Simulation summary

CaTaIr2Al [I-4m2] by r2SCAN -> Im ε_inter at ħω = 0.5 eV 62, Im ε_inter at ħω = 0.75 eV 35, Im ε_inter at ħω = 1 eV 25, Im ε_inter at ħω = 1.25 eV 25, Im ε_inter at ħω = 1.5 eV 18, Im ε_inter at ħω = 2 eV 14
monoclinic C3O2Zr8 [No. 12] by r2SCAN -> Im ε_inter at ħω = 0.5 eV 59, Im ε_inter at ħω = 0.75 eV 36, Im ε_inter at ħω = 1 eV 32, Im ε_inter at ħω = 1.25 eV 24, Im ε_inter at ħω = 1.5 eV 19, Im ε_inter at ħω = 2 eV 14
triclinic C9H24CoNP2S [No. 2] by r²SCAN+rVV10 -> conduction-band effective mass at 7° to the b direction 1.3 m₀, me* at 18° from the (100) plane normal 1.6 m₀, effective electron mass along c* 46 m₀
monoclinic AlCu6Zn2 [No. 12] by r2SCAN (remark: metallic, and in good metals electrons carry most of the heat) -> Pugh's ductility index (B/G) 3.43, longitudinal sound velocity vL 4.93 km/s, shear wave velocity 2.26 km/s, average sound speed v_avg 2.55 km/s, Debye characteristic temperature 330 K, κ_min 0.99 W/mK
Ba3Ir4Zn2 [C2/m] by r2SCAN -> elastic tensor component C11 111 GPa, elastic tensor component C12 35.9 GPa, elastic tensor component C13 52.5 GPa, elastic tensor component C22 163 GPa, elastic tensor component C23 70.2 GPa, elastic tensor component C33 141 GPa
trigonal F6GeZn2 [No. 162] by HSE06 -> calculated direct band gap 5.35 eV, calculated band gap including spin-orbit coupling 4.90 eV
rhombohedral Mo2Nb3Ta2 [No. 166] by r2SCAN -> formation energy -0.1 eV atom⁻¹
AgCu2TaS4 [P-42m] by HSE06 -> calculated direct band gap 3.36 eV, calculated band gap including spin-orbit coupling 2.75 eV, calculated lowest direct bandgap including spin-orbit interaction 3.32 eV
triclinic barium tetraphosphate [No. 2] by r²SCAN shifted to the HSE06 gap -> n (λ = 589 nm, E at 20° to b) 1.64, n (λ = 589 nm, E at 18° to c) 1.64, 589 nm refractive index along an indicatrix axis inclined at 20° to a 1.65
monoclinic C13H14O3S2 [No. 4] by r²SCAN+rVV10 shifted to the HSE06 gap -> n (λ = 589 nm, E at 32° to c) 1.62, real part of the refractive index for E ∥ b at 589 nm 1.81, 589 nm refractive index along an indicatrix axis inclined at 23° to a 1.89
monoclinic CuLiO6P2 [No. 15] by r2SCAN -> formation energy -2.1 eV atom⁻¹
monoclinic Rh4Y2Zr3 [No. 14] by r2SCAN -> ⟨V_Bader⟩(Y) 15.9 Å3, ⟨V_Bader⟩(Zr) 14.9 Å3, ⟨V_Bader⟩(Rh) 26.5 Å3
monoclinic B2Ba2O6Zn [No. 12] by r2SCAN -> 2p orbital population per O atom (occupied states) 5.2, mean energy of the filled oxygen 2p states measured from the valence band edge -2.46 eV
monoclinic AsHf2Rh [No. 11] by r2SCAN -> PDOS(EF) of hafnium 5d orbitals per eV per atom of Hf 0.80, PDOS(EF) of rhodium 4d orbitals per eV per atom of Rh 0.28, PDOS(EF) of arsenic 4s orbitals per eV per atom of As 0.014, PDOS(EF) of arsenic 4p orbitals per eV per atom of As 0.13
ZrPt5Au2 [Fmmm] by r2SCAN -> PDOS(EF) of zirconium 4d orbitals per eV per atom of Zr 0.24, PDOS(EF) of platinum 5d orbitals per eV per atom of Pt 0.45, PDOS(EF) of gold 5d orbitals per eV per atom of Au 0.11
tetragonal AlMn5Ti4 [No. 123] by r2SCAN -> Im ε_inter at ħω = 0.5 eV 86, Im ε_inter at ħω = 0.75 eV 57, Im ε_inter at ħω = 1 eV 38, Im ε_inter at ħω = 1.25 eV 25, Im ε_inter at ħω = 1.5 eV 18, Im ε_inter at ħω = 2 eV 15